DFT results

[DFT (r2SCAN)] PuRhPdAu [Pmmm]: average QTAIM atomic volume of Pu = 17.5 Å³, average QTAIM atomic volume of Rh = 17.4 Å³, average QTAIM atomic volume of Pd = 16.9 Å³, average QTAIM atomic volume of Au = 19.5 Å³
[DFT (r2SCAN)] RaHf(PO4)2 [C2/m]: average QTAIM atomic volume of Ra = 29.6 Å³, average QTAIM atomic volume of Hf = 9.8 Å³, average QTAIM atomic volume of P = 2.8 Å³, average QTAIM atomic volume of O = 16.8 Å³
[r²SCAN+rVV10] Ta5Se2 [I4/mmm, No. 139]: average QTAIM atomic volume of Ta = 16.8 Å³, average QTAIM atomic volume of Se = 23.7 Å³
[r²SCAN+rVV10] Sc6Sb5Te [C2/m]: average QTAIM atomic volume of Sc = 12.2 Å³, average QTAIM atomic volume of Sb = 38.1 Å³, average QTAIM atomic volume of Te = 37.7 Å³
[DFT (r2SCAN)] La3Rh2Ge4 [C2/m, No. 12]: average QTAIM atomic volume of La = 22.6 Å³, average QTAIM atomic volume of Rh = 20.8 Å³, average QTAIM atomic volume of Ge = 22.9 Å³
[DFT (r2SCAN)] fluoralforsite (barium fluoride phosphate): average QTAIM atomic volume of Ba = 24.3 Å³, average QTAIM atomic volume of P = 2.8 Å³, average QTAIM atomic volume of O = 16.6 Å³, average QTAIM atomic volume of F = 19.0 Å³
[DFT (r2SCAN)] Ba5Ho8Zn4O21 [I4/m, No. 87]: average QTAIM atomic volume of Ba = 22.9 Å³, average QTAIM atomic volume of Ho = 12.6 Å³, average QTAIM atomic volume of Zn = 9.4 Å³, average QTAIM atomic volume of O = 13.3 Å³
[DFT (r2SCAN)] Rb2AsF5 [Cmcm]: average QTAIM atomic volume of Rb = 24.6 Å³, average QTAIM atomic volume of As = 14.9 Å³, average QTAIM atomic volume of F = 15.3 Å³
[DFT (r2SCAN)] AgTi4S8 [C2/m]: average QTAIM atomic volume of Ag = 17.9 Å³, average QTAIM atomic volume of Ti = 8.8 Å³, average QTAIM atomic volume of S = 25.8 Å³
[DFT (r2SCAN)] KNiPu2S4 [Cmcm]: average QTAIM atomic volume of K = 20.8 Å³, average QTAIM atomic volume of Ni = 13.3 Å³, average QTAIM atomic volume of Pu = 20.2 Å³, average QTAIM atomic volume of S = 28.3 Å³
[DFT (r2SCAN)] GdZnAl [P63/mmc, No. 194]: average QTAIM atomic volume of Gd = 19.1 Å³, average QTAIM atomic volume of Zn = 24.0 Å³, average QTAIM atomic volume of Al = 19.9 Å³
[DFT (r2SCAN)] Mn4CrS8 [R-3m, No. 166]: average QTAIM atomic volume of Mn = 9.6 Å³, average QTAIM atomic volume of Cr = 9.9 Å³, average QTAIM atomic volume of S = 23.8 Å³
[DFT (r2SCAN)] Ba2MnNbS6 [Fm-3m, No. 225]: average QTAIM atomic volume of Ba = 26.0 Å³, average QTAIM atomic volume of Mn = 9.7 Å³, average QTAIM atomic volume of Nb = 11.8 Å³, average QTAIM atomic volume of S = 25.9 Å³
[r²SCAN+rVV10] Cs2PaI5F [I4mm, No. 107]: average QTAIM atomic volume of Cs = 42.6 Å³, average QTAIM atomic volume of Pa = 21.4 Å³, average QTAIM atomic volume of I = 52.8 Å³, average QTAIM atomic volume of F = 20.5 Å³
[DFT (r2SCAN)] Sc5Si2Bi [I4/mcm]: average QTAIM atomic volume of Sc = 14.1 Å³, average QTAIM atomic volume of Si = 29.1 Å³, average QTAIM atomic volume of Bi = 41.2 Å³
[DFT (r2SCAN)] discandium carbide [R-3m, No. 166]: average QTAIM atomic volume of Sc = 14.2 Å³, average QTAIM atomic volume of C = 19.1 Å³